r2SCAN predicts that monoclinic CdSnSSe (P2/m, monoclinic) has a formation energy per atom of -0.51 eV per atom.